{"formula": "cubic Al₃Lu", "sg": "No. 221", "case": "interstitial O", "xc": "LAK + defect scattering theory", "remark": "not checked against measurements", "residual resistivity increase per at.% of defects, dilute limit [μΩ cm per at.%]": 14.1}
{"formula": "Hf₀.₅Zr₀.₅O₂ (polar orthorhombic Pca2₁) doped with Y on 6.25% of the cation sublattice and charge-balanced by vacancies on 1.56% of O sites", "case": "clamped to the polar phase's (001) plane at +1% biaxial strain, in its own lowest orientation, one quasi-random Hf15Zr15Y2O63 cell", "xc": "r2SCAN+rVV10", "average Bader charge of Y [e]": 2.24, "average Bader charge of Hf [e]": 2.73, "average Bader charge of Zr [e]": 2.69, "average Bader charge of O [e]": -1.36}
{"formula": "hydroxylated (1̄11) surface of monoclinic ZrO₂, with 4.5 bridging OH groups per nm²", "case": "reaction O-H* + HfCl4 → O-HfCl3* + HCl at a full inhibitor layer of aniline (bound by aniline + OH* → C6H6N* + H2O; 2.3 per nm²), less one molecule per cell,, 1.33 nm² cell", "xc": "r2SCAN+rVV10", "remark": "not checked against measurements; the separated products may be too high", "ΔE_rxn (separated reactants → separated products) [eV]": -1.86}
{"formula": "amorphous Al2O3 with 7.2 OH per nm²", "case": "reaction O-H* + GaCl3 → O-GaCl2* + HCl at a full inhibitor layer of (dimethylamino)trimethylsilane (bound by SiMe3(NMe2) + H* → SiC3H9* + C2H7N; 2.7 per nm²), less one molecule per cell,, 1.11 nm² cell", "xc": "rev-vdW-DF2//r2SCAN+rVV10", "remark": "not checked against measurements; from a constrained structure, not a true saddle; one patch of a glass that a learned potential made; the slab has a lower form; the true top may be higher", "TS energy relative to separated reactants [eV]": -0.73, "Ea from the adsorbed state [eV]": 1.19, "change in transition-state energy on inhibition, inhibited minus uninhibited, most favourable site on each surface [eV]": -0.07}
{"formula": "Sc,F-codoped polar orthorhombic HfO₂ (Pca2₁) with Sc on 12.5% of cation sites and F on 6.25% of anion sites", "case": "stress-free, one quasi-random Hf28Sc4O60F4 cell", "xc": "r2SCAN+rVV10", "ECN of F": 2.9, "mean bond length of fluorine atoms [Å]": 2.213}
{"formula": "clean Rh(111)", "case": "C atom (bonded to H, C and 2 Co) of intact adsorbed dicobalt hexacarbonyl tert-butylacetylene, coverage 1.01 per nm²", "xc": "r2SCAN ΔSCF on r2SCAN+rVV10 geometries", "remark": "its lab check passed, but had no case like this; at best metastable, as a reacted form is lower", "carbon 1s electron binding energy below the Fermi level after calibration against a single experimental peak [eV]": 283.53}
{"formula": "Hf₀.₅Zr₀.₅O₂ (polar orthorhombic Pca2₁) doped with Ca on 6.25% of the cation sublattice and charge-balanced by vacancies on 3.12% of O sites", "case": "(111) film at +2% biaxial strain, one quasi-random Hf15Zr15Ca2O62 cell, single domain, axis 1 the long one and 3 along the polarization as counted from fluorite", "xc": "GGA-PBEsol", "remark": "not checked against measurements", "effective piezoelectric coefficient d33,f of a clamped film along the film normal [pm/V]": 4.75}
{"formula": "Al3Nb", "sg": "I4/mmm", "case": "Al vacancy, D022 structure", "xc": "r²SCAN", "remark": "not checked against measurements", "migration volume along c [Å3]": 3.1, "Vineyard prefactor of the jump rate, c-axis hop [THz]": 7.9, "unstable-mode frequency (magnitude) at the saddle point for diffusion along [001] [THz]": 4.6}
{"formula": "amorphous phase of TiSi₂O₆", "case": "one H2 molecule, at one cell's lowest site, centred 3.09 Å from the nearest atom of the undisturbed glass, closest contact H to O 2.90 Å", "xc": "PBE0-D3(BJ) on r2SCAN+rVV10 geometries", "remark": "not checked against measurements; a learned potential made the glass", "ΔE_sol (free gas → dissolved state, negative if exothermic) [eV]": -0.17}
{"formula": "the reaction CH2NH* → CH2N* + H* on Ni/Si-terminated NiSi(010) (axes b < a < c)", "xc": "r2SCAN+rVV10//rev-vdW-DF2", "remark": "not checked against measurements", "reaction energy relative to isolated adsorbed species, without coadsorbate interactions [eV]": 0.52}
{"formula": "polar o-phase (Pca21) HfO₂ (011) film with 8 layers of metal ions and vacuum on both sides", "case": "polar axis c, with 1 × (OH⁻ added on the positive face and H⁺ added on the negative face) per 37 Å² cell", "xc": "r2SCAN+rVV10", "remark": "not checked against measurements", "average bond length in cation layer 7 from the positive polar surface [Å]": 2.137, "average bond length in cation layer 8 from the positive polar surface [Å]": 2.080}
{"formula": "non-crystalline In–Ga–Zn oxide with [In]:[Ga]:[Zn] = 5:1:3", "case": "10 non-hydroxyl O atoms (those within 4 Å of the defect) at interstitial H (charge -1; as a hydroxyl; nearest metals Zn at 2.5 Å, Zn at 2.6 Å, Zn at 2.6 Å, In at 2.9 Å and In at 2.9 Å)", "xc": "r²SCAN", "remark": "not checked against measurements; a learned potential made the glass; metals trap two of the electrons, and in HSE06 such forms are almost never as stable as charge +1; includes a lasting rearrangement of the glass; without the cell's charged background, about 0.2 eV higher per unit of positive charge", "mean O 1s binding energy shift in the initial-state approximation, relative to the same atoms without the defect [eV]": -0.04}
{"formula": "CHNH₂(ads) → CNH₂(ads) + H(ads) on the Co(0001) surface", "xc": "optB88-vdW//rev-vdW-DF2", "remark": "the same calculation in rev-vdW-DF2 missed its lab check; the program warned about an electronic state", "activation energy from the adsorbed reactant [eV]": 0.13}
{"formula": "bulk InAs (F-43m) in which 1.56% of the indium sites are occupied by cadmium (impurity density 2.8×10²⁰ cm⁻³)", "case": "periodic array of neutral dopants, at the undoped r2SCAN+rVV10 lattice, no spin-orbit coupling", "xc": "LAK on r2SCAN geometries", "remark": "not checked against measurements", "EV − EF [eV]": 0.108, "depth of the Fermi level below the CBM [eV]": 0.681}
{"formula": "amorphous Ga-Zn oxide (Ga:Zn = 5:1)", "case": "O atom (bonded to 3 Ga; 2.60 Å from the defect) at an O vacancy holding one H (charge +1; as H on metal; the missing O was bonded to 3 Ga; nearest metals Ga at 1.8 Å, Ga at 2.2 Å, Ga at 2.4 Å, Ga at 3.3 Å and Ga at 3.5 Å)", "xc": "r²SCAN", "remark": "such values missed their lab check; a learned potential made the glass", "nuclear quadrupole coupling constant C_Q of ¹⁷O [MHz]": 5.52, "EFG asymmetry parameter η": 0.28}
{"formula": "clean Ru(0001)", "case": "reaction HfI4 → HfI3* + I* at a full inhibitor layer of acetylacetone (enol) (bound by Hacac → C5H7O2* + ½ H2; 2.5 per nm²), 1.57 nm² cell", "xc": "rev-vdW-DF2//r2SCAN+rVV10", "remark": "not checked against measurements; from a constrained structure, not a true saddle; the inhibitors move aside, over an unknown barrier", "TS energy relative to separated reactants [eV]": -1.98, "change in transition-state energy on inhibition, inhibited minus uninhibited, most favourable site on each surface [eV]": 2.96}